First-principles data

Crystal & Symmetry & System & Method & Remark & Average Fermi velocity [10⁵ m/s] \\
\hline
RuCuGa2 & P4/mmm & - & LDA (VWN) & doubtful & 5.239 \\
Ni$_{2}$AuSi & No. 123 & with the lattice vectors of Ni$_{2}$AuGa & LDA & - & 3.185 \\
Sn$_{2}$CuIn & No. 123 & - & PBEsol & doubtful & 9.619 \\
4H-Cu & P63/mmc & - & MS-B86bl & doubtful & 9.762 \\
MoGe & No. 221 & with the lattice vectors of MoSi & PBEsol & doubtful & 4.331 \\
MgScGe$_{2}$ & No. 123 & - & r²SCAN & doubtful & 7.138 \\
ordered YTe$_{0.5}$Se$_{0.5}$ & No. 160 & -1.5% uniaxial deformation along [11-20] & r2SCAN+SOC & doubtful & 2.939 \\
YAl$_{2}$ & No. 191 & - & LDA & - & 6.134 \\